Computed values

BCl<sub>3</sub> on free-standing single-layer h-BN, non-dissociative adsorption, θ = 0.74 nm⁻²; RPBE-D3//r2SCAN+rVV10 (remark: not checked against measurements); ΔE<sub>ads</sub> (negative means binding): -0.31 eV
Au, (110) surface orientation, in-plane transport direction orthogonal to [1-10], no grain boundaries, purely diffuse surface scattering; r2SCAN + a Boltzmann size-effect model (remark: not checked against measurements); ρ(295 K) of a square wire, w = h = 5 nm: 23.2 micro-ohm cm; ρ(295 K) of a square wire, w = h = 10 nm: 12.9 micro-ohm cm; ρ(295 K) of a square wire, w = h = 20 nm: 7.68 micro-ohm cm
layered hexagonal phase of GaN containing magnesium at 16.7% and zirconium at 16.7% of the cation sites, constrained to stay flat, unstressed, disorder represented by a single Ga<sub>32</sub>Mg<sub>8</sub>Zr<sub>8</sub>N<sub>48</sub> quasirandom cell; HSE06 on r2SCAN+rVV10 geometries (remark: not checked against measurements); energy relative to the wurtzite phase: 233.2 meV per formula unit
second intermediate formed during Si–N scission of Si(NH<sub>2</sub>)<sub>2</sub>F-NH<sub>2</sub> (Si3N4 cluster model) by aqueous HF, 3 further explicit waters, etchant at 1 mol/L, associative path; at this point: adduct; B3LYP-D4/C-PCM; Si–N distance to the leaving group: 1.983 Å
InGaZnO4 in P2/m, Li on Zn's site, Ga and Zn ordered in rows, charge 0, spin 1/2, about C1 symmetry, nucleus: In with 6 O at 2.14 to 2.26 Å, 3.11 Å from the atom with the most spin; PBEsol on HSE06 geometries (remark: the isotropic part lacks core polarization); ¹¹⁵In isotropic hyperfine constant: -17.7 MHz; ¹¹⁵In dipolar hyperfine coupling T (A∥ = A<sub>iso</sub> + 2T): -0.25 MHz
single B-for-Al substitution in the surface plane of CoAl(110) with mixed Al/Co termination; rev-vdW-DF2 (remark: this method missed its lab check on pure metals); substitutional impurity formation energy (μ_B set by gaseous BH<sub>3</sub> minus 3/2 H<sub>2</sub>, μ_Al by bulk solid Al): 0.63 eV; impurity segregation energy, E(this site) − E(same site type 4.1 Å deep): -0.15 eV
bare Ru(0001) slab, reaction [C5H5N]* + Ru(PhEt)(Et-chd) → [C5H5N]Ru(PhEt)* + Et-chd (Ru(PhEt)(Et-chd) = (1-ethyl-1,4-cyclohexadiene)(ethylbenzene)ruthenium) at a full inhibitor layer of pyridine (bound by pyridine → pyridine*; 2.5 per nm²), supercell area of 1.57 nm²; rev-vdW-DF2//r2SCAN+rVV10 (remark: not checked against measurements; a spectator ligand has slipped on or left its metal); ΔE<sub>r</sub> for non-interacting reactants going to non-interacting products: -0.41 eV
Rh(111) (clean surface), surface Rh atom (bonded to 9 Rh, and to Al of the adsorbate; level with the adsorbate-free surface's top heavy atom) beside reacted AlHMe2 (split into C2H6Al (on Rh) and H (on Rh)), 1.01 nm⁻² coverage; r2SCAN ΔSCF on r2SCAN+rVV10 geometries (remark: its lab check passed, but had no case like this; other products may be lower); Rh 3d5/2 BE (vs. E<sub>F</sub>, one-point calibration to experiment): 306.85 eV; Rh 3d5/2 core-level shift with respect to the substrate line: -0.37 eV; initial-state contribution to the Rh 3d5/2 core-level shift relative to the substrate peak: -0.52 eV; final-state component of the Rh 3d5/2 CLS (referenced to the substrate line): 0.15 eV
COOH adspecies on the Si termination of Mo<sub>3</sub>Si(110); r2SCAN+rVV10//rev-vdW-DF2 (remark: the same calculation in rev-vdW-DF2 missed its lab check); formation energy referenced to gas-phase H<sub>2</sub>O, CH<sub>4</sub> and H<sub>2</sub>: 1.64 eV
aqueous Si-Si cleavage reaction between NH<sub>3</sub> and the SiH<sub>2</sub>(SiH<sub>3</sub>)-SiH<sub>3</sub> cluster model of silicon, 3 more waters included explicitly, 1 mol dm⁻³ etchant, proceeds directly with no adduct; ωB97M-V/SMD//B3LYP-D4 (remark: this method missed its lab check); gas-phase electronic component of the free-energy barrier at 25 °C: 113.0 kJ mol⁻¹; implicit-solvent correction to the activation free energy at 25 °C: -10.2 kJ mol⁻¹; ZPE contribution to ΔG‡ at 25 °C: -7.0 kJ mol⁻¹; thermal enthalpy contribution to ΔG‡ at 25 °C: -2.9 kJ mol⁻¹; contribution of the entropy of activation to ΔG‡ at 25 °C (−TΔS‡): 56.9 kJ mol⁻¹
near-interface V_O in a HfO<sub>2</sub>/SiO<sub>2</sub>/Si(001) heterostructure, 2.6 Å into the amorphous SiO2 from interface 1, the upper (001) face of Si against SiO2, total charge 0, reaction: among the atoms of Si-Si + HF, a step that breaks F-H and forms Hf-O, O-Hf, Si-H and Si-F; r²SCAN (remark: one path at one site in one model; a more direct path may be much lower; not checked against measurements); energy at the top of the minimum-energy path relative to the unreacted neutral site and isolated HF: 0.93 eV
monoclinic ZrO<sub>2</sub> in P2<sub>1</sub>/c, No. 14, Sn at the Zr position, q = 0; r²SCAN (remark: such values missed their lab check); O 1s initial-state CLS (binding-energy scale, perfect-crystal reference) of one atom at a distance of 2.0 Å from the defect centre: 0.09 eV; initial-state ΔBE(O 1s) w.r.t. perfect crystal (one atom at r = 2.1 Å from defect center, 3rd highest value of 3 site types at this r): 0.00 eV; initial-state O 1s BE shift vs. pristine bulk (2-atom average, 2.1 Å from defect center, 2nd highest value of 3 site types there): 0.07 eV; initial-state O 1s core-level binding-energy shift relative to the perfect crystal (single atom 2.1 Å from the defect center, highest value among 3 inequivalent sites at that distance): 0.20 eV; O 1s initial-state CLS (binding-energy scale, perfect-crystal reference) of one atom at a distance of 2.2 Å from the defect centre: 0.11 eV; O 1s initial-state CLS (binding-energy scale, perfect-crystal reference) of one atom at a distance of 2.4 Å from the defect centre: -0.24 eV
gaseous CF3OCH3⁺, doublet, cation of: methyl trifluoromethyl ether; ωB97X-D3(BJ); integrated spin density on the O atom (Hirshfeld partitioning): 0.62; Hirshfeld spin density on the carbon bearing no hydrogen atoms: 0.01; lowest Hirshfeld spin population on a single F atom: 0.00; highest Hirshfeld spin population among the fluorine atoms: 0.01
(Ba, Ta)-codoped t-ZrO<sub>2</sub> (P42/nmc) with dopants on 3.12% and 6.25% of cation sites, respectively, unstressed, disorder represented by a single Zr<sub>29</sub>Ta<sub>2</sub>BaO<sub>64</sub> quasirandom cell; HSE (remark: not checked against measurements; the tetragonal cell is distorted, and is tetragonal only on average); direction-averaged optical permittivity: 4.63
monoclinic (P21/c) Hf0.5Zr0.5O2 with Ga on 6.25% of the cation sites and compensating vacancies on 1.56% of the O sites, clamped to the polar phase's (001) plane at +1% biaxial strain, in its own lowest orientation, one quasi-random Hf15Zr15Ga2O63 cell; DFT-LDA (remark: not checked against measurements); average clamped static dielectric constant: 18.1; ε<sub>r</sub>,⊥ (static, clamped), long axis and twofold axis in the film's plane: 20.8; direction-averaged optical permittivity: 5.06; smallest eigenvalue of the static ε<sub>r</sub> tensor at zero strain change: 15.2; intermediate principal static dielectric constant (strain-clamped): 18.4; largest principal static dielectric constant at fixed strain: 20.8
θ-Al<sub>2</sub>O<sub>3</sub> in C2/m, No. 12, Al-site vacancy adjacent to an O-site vacancy, charge -2, spin 1/2, on the Al site with 4 O at a mean 1.77 Å and the O site with 3 Al at a mean 1.83 Å, about Cs symmetry, nucleus: Al with 4 O at 1.75 to 1.81 Å, 3.29 Å from the atom with the most spin; PBEsol on HSE06 geometries; ²⁷Al quadrupolar coupling constant: 6.15 MHz; Voronoi spin population of the atom: 0.010 electrons
α-quartz SiO<sub>2</sub>, As at the Si position adjacent to F at the O position, charge +1, spin 1/2, about C1 symmetry, nucleus: O with 1 Si at 1.67 Å and 1 As at 1.71 Å, 1.71 Å from the atom with the most spin; HSE (remark: this charge is never the stable one); principal component of A(¹⁷O) with the smallest absolute value: 2.27 MHz; oxygen-17 hyperfine interaction tensor eigenvalue with the middle absolute value: 3.01 MHz; largest-magnitude principal value of the ¹⁷O hyperfine tensor: -85.4 MHz; core-polarization contribution to the ¹⁷O isotropic hyperfine coupling constant: 23.6 MHz
bare GaAs(111)B-(2×2), reaction PH3(g) → PH2* + H* (dissociative adsorption) at two atoms of one trimer (bare As and bare As), surface supercell of 1.66 nm²; r2SCAN+rVV10; ZPE correction to the activation barrier, relative to the adsorbed state: -0.02 eV; difference in zero-point energy between the transition state and the separated reactants: 0.02 eV; change in zero-point energy on adsorption, before reaction: 0.04 eV; change in the product's energy relative to the separated reactants on including ZPE: 0.03 eV
gaseous GaH2(NHtBu), name: (tert-butylamido)dihydridogallium; ωB97M-V//ωB97X-D3(BJ); ionization energy without geometry relaxation: 8.64 eV
neutral Ge atom interacting with a neutral Hg atom in vacuum, most stable electronic state found, plus sign indicates excess positive charge on the Hg side; scalar-relativistic r2SCAN; dipole moment at a separation of 0.35 Å: -1.73 D; dipole moment at a separation of 0.4 Å: -3.48 D; dipole moment at a separation of 0.45 Å: -4.09 D; dipole moment at a separation of 0.5 Å: -4.39 D; dipole moment at a separation of 0.6 Å: -3.15 D; dipole moment at a separation of 0.7 Å: -2.51 D
gaseous HfCl3(NCO), name: trichloro(isocyanato)hafnium; binary-encounter-Bethe (BEB) theory on Hartree-Fock orbitals with an ωB97M-V threshold (remark: not checked against measurements; Hartree-Fock's electronic state may differ from DFT's); electron-impact TICS at 12 eV: 0.0796 Å²; electron-impact TICS at 15 eV: 1.23 Å²; electron-impact TICS at 20 eV: 4.89 Å²; electron-impact TICS at 30 eV: 10.2 Å²; electron-impact TICS at 50 eV: 14.7 Å²; electron-impact TICS at 70 eV: 15.9 Å²
a-Si<sub>3</sub>N<sub>4</sub> with 4.3 NH<sub>2</sub>/nm² and 4.3 NH/nm², butylsilane adsorbed, supercell area of 1.16 nm²; HSE06-D3(BJ)//r2SCAN+rVV10 (remark: not checked against measurements; one patch of a glass that a learned potential made; the slab has a lower form); adsorption energy for molecular (undissociated) adsorption, negative if favorable: -0.81 eV
V_O in amorphous In-Ga-Zn-O (In:Ga:Zn = 3:1:2 at. ratio), number of atoms: 168, sample index: 3; r2SCAN + transition-state theory (remark: a learned potential made the glass; not checked against measurements; corrected for the glass's own relaxation); log10 D (cm²/s) at 100 °C, E<sub>F</sub> at the CBM, with trapping in charge state 0: -18.8; log10 D (cm²/s) at 200 °C, E<sub>F</sub> at the CBM, with trapping in charge state 0: -15.1; log10 D (cm²/s) at 400 °C, E<sub>F</sub> at the CBM, with trapping in charge state 0: -11.1
(001) superlattice composed of the perovskites SrTiO<sub>3</sub> and BaZrO<sub>3</sub>, alternating 1 and 1 cation planes, zero stress, space group Pc; HSE06 on r2SCAN+rVV10 geometries (remark: not checked against measurements); calculated band-gap energy: 4.3 eV